Computed values

Compound; Space group; System; Method; Remark; Result
Ag3P; Pm-3m, cubic; -; optB88-vdW; -; theoretical smallest direct gap 1.539 eV
Hf2Sn3S4Se6; P3m1, trigonal; +1.5% biaxial strain in the (0001) plane; rev-vdW-DF2; -; theoretical smallest direct gap 0.967 eV
Zn2Hg2Se3S; Pm, monoclinic; -; DFT (PBEsol); doubtful: the gap is so narrow that the bands may be crossed or inverted; theoretical smallest direct gap 0.030 eV
W2MoSe6; P-6m2; -0.75% biaxial strain in the (0001) plane; evGW0@r2SCAN; -; theoretical smallest direct gap 2.135 eV
HgZnO2; R-3m, rhombohedral; -1.6% biaxial strain in the (10-10) plane; DD-r2SCANH; doubtful: a label or description may not fit the structure that was computed; theoretical smallest direct gap 2.957 eV
CdMgSe2; Cmc2_1, orthorhombic; -; HSE12s; -; theoretical smallest direct gap 1.609 eV
Sc2Se2Te; Immm, orthorhombic; +0.5% biaxial strain in the (001) plane; mBJ; -; theoretical smallest direct gap 1.622 eV
As2SSe2; C2/m; at 0.5 GPa; LDA+SOC; -; theoretical smallest direct gap 0.622 eV
YScCu2O2Se2; P4mm, tetragonal; -; WC; -; theoretical smallest direct gap 1.273 eV
C14H18Ag2Cl4N2; C2/m; +3% biaxial strain in the (001) plane, other dimensions held; HSE06+D3; -; "theoretical smallest direct gap 1.851 eV; strain energy per atom 0.982 meV per atom; mean in-plane stress σ_∥ (positive = tensile) 0.662 GPa"
Mg3HgZn4Se8; P3m1, trigonal; -3% biaxial strain in the (0001) plane; GLLB-SC; -; theoretical smallest direct gap 1.329 eV
stannite Ag2ZnSiSe4; I-42m; -; DFT (PBEsol); -; theoretical smallest direct gap 0.445 eV